Computed values

Q: What does r2SCAN+rVV10//rev-vdW-DF2 give for the reaction MoH2Cp2* + H* → MoHCp2* + H2* on Mo(321) precovered with 10.8 H per nm² (periodic surface cell of 1.67 square nanometres) (remark: the same calculation in rev-vdW-DF2 missed its lab check on clean surfaces' barriers; an adsorbate's ring lies on the surface, and has nearly left its metal; the barrier may be too high, as the path starts above the reactants' lowest state)?
A: The activation energy relative to the separately adsorbed reactants is 2.49 eV.

Q: What does r2SCAN on HSE06 geometries give for a W_Hf-V_O pair in monoclinic HfO2 (P2_1/c, No. 14) (charge +1, spin 1/2, on the O site with 4 Hf at a mean 2.20 Å, about C1 symmetry, nucleus: Hf with 6 O at 2.00 to 2.23 Å, 3.48 Å from the atom with the most spin) (remark: hardly checked against measurements for such a metal; the isotropic part lacks core polarization)?
A: The A_iso(¹⁷⁷Hf) is -10.6 MHz and the ¹⁷⁷Hf dipolar HFC A_dip (A∥ = A_iso + 2A_dip) is -0.82 MHz.

Task: estimate the DFT (PBEsol) result for the band of the Ga-O stretch of OH bonded to Ga (the lower in wavenumber of 2 such; one mode per cell) at the reacting site before the step O-H* + O-AlMe2* → (O)2AlMe* + CH4 (earlier: AlMe3 monomer binds at O-H and loses Me as CH4) on amorphous InGaZnO4 with 6.9 OH per nm² (1.2 nm² cell) (remark: not checked against measurements; one small patch, and a learned potential made the glass; rough, from few k-points).
Answer: infrared band strength per cell, summed over the two in-plane axes 140 km/mol

Q: What does HSE06-D3(BJ)//r2SCAN+rVV10 give for the etch step (*O)SiF3 + HF(g) + NH3(g) → *OH + NH3(g) + SiF4(g) (HF breaking the last Si-O back bond, with NH3 as the proton's relay; once the site has reacted with 1 HF) on amorphous SiO2 with 4.1 OH per nm² (at a site where one Si atom starts bonded to F at 1.56, F at 1.57, F at 1.57, O at 1.59 Å, 1.45 nm² cell) (remark: not checked against measurements; a better way to the gas may need less; one patch of a glass that a learned potential made; one site of one small amorphous model; the product is barely a minimum; the surface is metastable, as it has a lower form)?
A: The energy to desorb both gaseous products is 1.06 eV.